With r2SCAN+rVV10, we obtain for a Sn-on-Ca substitution (SnCa) in powellite (calcium molybdate) (substitution level 1/4) an energy of substitution of 5.53 eV. With DFT-HSE06, we obtain for a Sn-on-In substitution (SnIn) (site 2 of 4) in In4AlPSb4 in No. 8 (substitution level 1/12) an energy of substitution of 1.15 eV. With DFT-r2SCAN, we obtain for the NiAuSnBi (11-20) surface in No. 156 (slab thickness = 4.2 Å) a mean NN distance of 2.565 Å, a separation of the film's two opposite outermost atomic planes of 2.802 Å and a smallest interatomic separation of 2.510 Å. Calculations on the (001) surface of KAuI4 in P21/c (6.8 Å film) with DFT-r2SCAN yield a theoretical energy band gap of 0.86 eV. With DFT-r2SCAN, we obtain for the MgCdZnSe3 (11-20) surface in No. 156 (slab thickness = 8.3 Å) a surface formation energy of 0.40 J/m2. Calculations on a Sb-on-Zn substitution (SbZn) (site 2 of 2) in zinc silicate-I (substitution level 1/12) with r2SCAN+rVV10 yield an energy of substitution of 3.98 eV. With DFT-HSE06, we obtain for the Ga2Si2O7 (110) surface in No. 12 (slab thickness = 14.5 Å) a surface formation energy of 0.53 J/m2. Calculations on a neutral Ni-site vacancy (VNi) (site 1 of 2) in CoPtNi6 in No. 187 (24-atom host supercell, chemical potentials taken from the elemental phases) with DFT-HSE06 (remark: doubtful: it includes the strain energy of another functional's geometry) yield a defect formation energy of 0.58 eV. Calculations on the Hf6MnZn5 (001) surface in No. 71 (slab thickness = 6.8 Å) with DFT-HSE06 yield a WF of 4.51 eV. With DFT-HSE06, we obtain for a neutral Tl-site vacancy (VTl) (site 3 of 3) in Tl3TiOF5 in No. 1 (30-atom host supercell, chemical potentials taken from the elemental phases) a defect formation energy of 2.53 eV. Calculations on a two-dimensional (2D) nanosheet of Ta2ReS5Se in No. 8 (1-layer slab) with HSE06+D3(BJ) (remark: doubtful: it includes the strain energy of another functional's geometry) yield a formation energy per atom of -0.97 eV per atom. Calculations on the Nb2WMo3 (010) surface in No. 65 (slab thickness = 20.2 Å) with DFT-HSE06 yield a WF of 4.62 eV. With DFT-r2SCAN, we obtain for the La2ZnSi (010) surface in No. 11 (slab thickness = 4.1 Å) a mean NN distance of 2.811 Å, a separation of the film's two opposite outermost atomic planes of 3.302 Å and a smallest interatomic separation of 2.539 Å. With DFT-r2SCAN, we obtain for a Si-on-C substitution (SiC) in TiNb2C2 in No. 15 (substitution level 1/12) a DOS near E_F (about ±0.4 eV) of 0.519 states/eV per atom. With DFT-PBEsol, we obtain for the PdAu2In (100) surface in No. 119 (slab thickness = 4.1 Å) a surface formation energy of 1.20 J/m2. Calculations on huntite-type TmAl3B4O12 with DFT-HSE06 yield a theoretical HOMO-LUMO energy gap ΔE_HL of 4.615 eV and a max. atomic spin moment m_s of 1.963 Bohr magnetons. With DFT-r2SCAN, we obtain for the (11-20) surface of SrGeF in R-3m (4.1 Å film) an electron affinity of 2.63 eV. With HISS, we obtain for the (100) surface of In4AlAsSb4 in Imm2 (9.0 Å film) an ionization potential of 5.21 eV. With r2SCAN+D3(BJ)-ATM, we obtain for ZrSc2Pt3Zn3 in No. 38 a DOS near E_F (about ±0.4 eV) of 0.657 states/eV per atom and a formation energy referenced to the P-62m phases of ScPtZn and ZrPtZn of 4.523 meV per atom. Calculations on the SrCa5O6 (010) surface in No. 12 (slab thickness = 15.4 Å) with r2SCAN+D3(BJ)-ATM yield a theoretical energy band gap of 2.69 eV. Calculations on K substituting for Sr in SrAl4O7 in C2/c (1 in 4) with DFT-r2SCAN yield a cell length a of 13.07 Å, a lattice constant b of 9.142 Å, a length of lattice vector c of 5.526 Å, a mean distance between the dopant and its 7 nearest neighbours of 2.765 Å and a relative change in mean atomic volume of 1.303 %. With DFT-HSE06, we obtain for a neutral Pt vacancy (site 2 of 4) in Mg2Pt9Sb in P4/mmm (24-atom cell, from the pure elements) (remark: doubtful: it includes the strain energy of another functional's geometry) a defect formation energy of 1.60 eV. With BEEF-vdW, we obtain for a Ta-on-Zr substitution (TaZr) in ZrMoS2Te2 in No. 8 (doped with 16.7% tantalum) a DOS near E_F (about ±0.4 eV) of 0.630 states/eV per atom. Calculations on Ru substituting for Hf in 1T-HfTe2 in P-3m1 (1 in 9) with SOGGA (remark: doubtful: it includes the strain energy of another functional's geometry) yield an energy of substitution of 2.32 eV. Calculations on the CuGa2AsTe2 (100) surface in No. 119 (slab thickness = 10.4 Å) with HSE12s yield an electron affinity of 3.99 eV. Calculations on a neutral Mn vacancy in a sheet of MnAsS4 (36-atom cell, from the pure elements) with MACE-MPA-0 (machine-learned potential) yield a defect formation energy of 4.20 eV. With DFT-r2SCAN, we obtain for the (11-20) surface of Ni3CuAl3 in R3m (4.0 Å film) (remark: doubtful: it includes the strain energy of another functional's geometry) a surface formation energy of 1.56 J/m2. Calculations on the InGa3P3Sb (11-20) surface in No. 156 (slab thickness = 8.1 Å) with mBEEF (remark: doubtful: it includes the strain energy of another functional's geometry) yield a surface formation energy of 0.48 J/m2. With DFT-r2SCAN, we obtain for the BaSr2Ca3 (110) surface in No. 123 (slab thickness = 6.5 Å) (remark: doubtful: the cells may differ in a second way, such as a distortion that only some of them made, so their differences needn't come from the stated change) a WF of 2.49 eV. With r2SCAN+D4, we obtain for a neutral P-site vacancy (VP) (next to 4 Ga) in In2Ga3P3S3 in No. 6 (33-atom host supercell, chemical potentials taken from the elemental phases) a defect formation energy of 3.86 eV. With DFT-PBEsol, we obtain for the VPdAu (110) surface in No. 107 (slab thickness = 7.8 Å) a magnetization M of 0.29 μB/atom. Calculations on SrLu2O4 (strontium lutetium oxide) in No. 141 with v2-sregTM yield a theoretical largest gap near E_F of 3.158 eV and a theoretical HOMO-LUMO energy gap ΔE_HL of 3.158 eV.